| crystal | system | functional | remark | result |
|---|---|---|---|---|
| Cu(111) (clean surface) | reaction Co(CO)3(NO) → Co(CO)2(NO)* + CO* at a full inhibitor layer of aniline (bound by aniline → C6H6N* + ½ H2; 5.4 per nm²), cell footprint 1.48 nm², gas pressure set to 10 Pa | transition-state theory on r2SCAN+rVV10 | not checked against measurements; a surface atom is drawn up, over an unknown barrier; an unconfirmed saddle; the product can fall back, so it assumes a further step that takes 1 s; with estimated vibrations | log10(net TOF / s⁻¹) at 150 °C, without competing reactions -38.8; log10(net TOF / s⁻¹) at 250 °C, without competing reactions -33.8; log10(net TOF / s⁻¹) at 350 °C, without competing reactions -30.5 |
| clean TiN(100) surface | reaction Mo(CO)6 → Mo(CO)5* + CO* at a full inhibitor layer of ethanol (bound by EtOH → C2H5O* + ½ H2; 6.7 per nm²), cell footprint 1.78 nm², gas pressure set to 10 Pa | transition-state theory on r2SCAN+rVV10 | not checked against measurements; from a constrained structure, not a true saddle; with estimated vibrations | log10(k_rev/s⁻¹) at 250 °C 3.2 |
| bare CoSi2(111), ending in a Si-Co-Si trilayer | MoO2Cl2 adsorbed on a full inhibitor layer of aniline (bound by aniline → C6H6N* + H*; 3.6 per nm²), 1.10 nm² cell | transition-state theory on optB88-vdW//r2SCAN+rVV10 | not checked against measurements; with estimated vibrations | Arrhenius parameter Ea of molecular desorption at 400 °C 0.59 eV; log10 k_des (k_des in s⁻¹) for desorption of the intact molecule at 250 °C 10.7; log10 k_des (k_des in s⁻¹) for desorption of the intact molecule at 400 °C 12.0; log10 k_des (k_des in s⁻¹) for desorption of the intact molecule at 550 °C 12.8 |
| amorphous HfO2 surface bearing 6.7 OH groups per nm² | tetrakis(dimethylamido)hafnium adsorbed on a full inhibitor layer of pinacolborane (bound by HBpin + H* → BC6H12O2* + H2; 3.3 per nm²), less one molecule per cell,, supercell area of 1.19 nm² | optB88-vdW//r2SCAN+rVV10 | not checked against measurements; one patch of a glass that a learned potential made | ΔE_ads for the molecularly adsorbed state (negative = stable) -1.30 eV |
| bare W(110) | Mo(CO)6 adsorbed on a full inhibitor layer of (dimethylamino)dimethyl(octyl)silane (bound by SiMe2(nOct)(NMe2) → SiC11H26N* + CH3*; 1.3 per nm²), 1.48 nm² cell, gas at 10 Pa | transition-state theory on rev-vdW-DF2//r2SCAN+rVV10 | not checked against measurements; it binds more strongly between the inhibitors; with estimated vibrations | lg θeq for molecular adsorption at 250 °C, with no reactions considered -7.9 |
| model native oxide of Mo: a-MoO3, 4.1 OH nm⁻² | reaction O-H* + MoO2Cl2 → O-MoO2Cl* + HCl at a full inhibitor layer of pyridine (bound by pyridine → C5H4N* + H*; 2.0 per nm²), less one molecule per cell,, cell footprint 1.46 nm², gas pressure set to 10 Pa | transition-state theory on optB88-vdW//r2SCAN+rVV10 | not checked against measurements; a lower path may exist; from a constrained structure, not a true saddle; one patch of a glass that a learned potential made; the constraint may raise the top; with estimated vibrations | log10 of the reaction probability at 400 °C -4.4 |
| Ru(0001) (clean surface) | tricarbonyl(trimethylenemethane)ruthenium adsorbed on a full inhibitor layer of butylsilane (bound by SiH3(nBu) → SiC4H10* + H2; 6.3 per nm²), less one molecule per cell,, supercell area of 1.57 nm² | rev-vdW-DF2//r2SCAN+rVV10 | not checked against measurements; the reference layer relaxed to a lower form | ΔE_ads for the molecularly adsorbed state (negative = stable) -0.37 eV |
| amorphous SiO2 with 4.1 OH per nm² | dicarbonyl(cyclopentadienyl)(ethyl)ruthenium adsorbed on a full inhibitor layer of acetic acid (bound by AcOH + OH* → C2H3O2* + H2O; 3.4 per nm²), 1.45 nm² cell, gas at 10 Pa | transition-state theory on r2SCAN+rVV10 | not checked against measurements; one patch of a glass that a learned potential made; the slab has a lower form; with estimated vibrations | lg θeq for molecular adsorption at 250 °C, with no reactions considered -7.8 |
| Mo(110) (clean surface) | reaction MoO2Cl2 → MoO2Cl* + Cl* at a full inhibitor layer of iodoethane (bound by EtI → C2H5* + I*; 2.6 per nm²), less one molecule per cell,, supercell area of 1.54 nm² | optB88-vdW//r2SCAN+rVV10 | not checked against measurements; the inhibitors move aside, over an unknown barrier | reaction energy from the separated reactants to the adsorbed products -4.52 eV |
| disordered RuO2 layer on Ru(0001), with 3.8 OH per nm² (a model of ruthenium's native oxide) | reaction Ru(tmm)(CO)3 → Ru(tmm)(CO)2* + CO (Ru(tmm)(CO)3 = tricarbonyl(trimethylenemethane)ruthenium) at a full inhibitor layer of pyridine (bound by pyridine → pyridine*; 1.9 per nm²), cell footprint 1.57 nm², gas pressure set to 10 Pa | transition-state theory on r2SCAN+rVV10 | not checked against measurements; from a constrained structure, not a true saddle; one patch of a glass that a learned potential made; the reference layer relaxed to a lower form; the true top may be higher; with estimated vibrations | activation energy of the reaction from the adsorbed state, from the local Arrhenius slope at 250 °C 1.46 eV; log10 of the first-order pre-exponential factor for reaction of the adsorbed species in s⁻¹ at 250 °C 12.8; log10 k_fwd (k_fwd in s⁻¹, adsorbed reactant) at 250 °C -1.3; log10 of the reaction probability at 250 °C -9.5 |
| amorphous Si3N4 with 4.3 NH2 and 4.3 NH per nm², carrying the product of N-H* + CoCp2 → N-Co(C5H5)* + CpH | reaction Co(C5H5)* + H2 → CoH(C5H5)* + H* (with that H on an atom that held the fragment), 1.16 nm² cell | r2SCAN+rVV10 | one patch of a glass that a learned potential made; the precursor's own reaction is doubtful; the reference surface relaxed to a lower form; the slab has a lower form | dTS(H–N) of the bond formed in the reaction 1.48 Å; dTS(Co–H) of the bond formed in the reaction 1.58 Å; transition-state distance of the cleaved H-H bond 0.99 Å; TS imaginary frequency (lower bound) 913 cm⁻¹; zero-point correction to the TS energy referenced to the separated reactants 0.11 eV |
| amorphous Al2O3 surface bearing 7.2 OH groups per nm² | reaction O-[C6H12BO2]* + MoO2Cl2 → O-MoO2Cl* + [C6H12BO2]Cl at a full inhibitor layer of pinacolborane (bound by HBpin + H* → BC6H12O2* + H2; 2.7 per nm²), supercell area of 1.11 nm² | rev-vdW-DF2//r2SCAN+rVV10 | not checked against measurements; an unconfirmed saddle; one patch of a glass that a learned potential made; the slab has a lower form | ETS relative to the separated reactants 0.43 eV; transition-state energy relative to the adsorbed state 0.93 eV |
| Si(100)-(2×1), with one NH2 and one H on each dimer, and every NH2 on the same side of the row | reaction Ru(tmm)(CO)3 → Ru(tmm)(CO)2* + CO (Ru(tmm)(CO)3 = tricarbonyl(trimethylenemethane)ruthenium) at a full inhibitor layer of butanethiol (bound by BuSH + NH2* → C4H9S* + NH3; 3.4 per nm²), 1.18 nm² cell | HSE06-D3(BJ)//r2SCAN+rVV10 | not checked against measurements; a higher saddle may lie on the way | ETS relative to the separated reactants 1.94 eV; transition-state energy relative to the adsorbed state 2.41 eV; change in transition-state energy due to the inhibitor (inhibited − uninhibited, most favorable site on each) 0.74 eV |
| Si0.5Ge0.5(100)-(2×1) with the dangling bond of each dimer atom saturated by one H | reaction MoF6 → MoF5* + F* (opening one of the surface's Si-Ge bonds), cell footprint 1.22 nm², gas pressure set to 10 Pa | transition-state theory on r2SCAN+rVV10 | this method missed its lab check on sticking probabilities; a spin crossing wasn't calculated; an electron probably moves on adsorption; from a constrained structure, not a true saddle; its electronic state is in doubt; one random arrangement of the alloy; the path was followed in a higher electronic state; with estimated vibrations | log10 of the first-order pre-exponential factor for reaction of the adsorbed species in s⁻¹ at 250 °C 11.0; log10 k_fwd (k_fwd in s⁻¹, adsorbed reactant) at 250 °C 3.3 |
| hydroxylated monoclinic ZrO2(-111), with 4.5 bridging OH per nm², carrying the product of Ru(C6H6)(chd) → Ru(C6H6)* + chd | reaction Ru(C6H6)* + H2 → RuH(C6H6·H)*, supercell area of 1.33 nm² | optB88-vdW//r2SCAN+rVV10 | not checked against measurements; the path runs on past a lower product | reaction energy from the separated reactants to the adsorbed products 0.13 eV |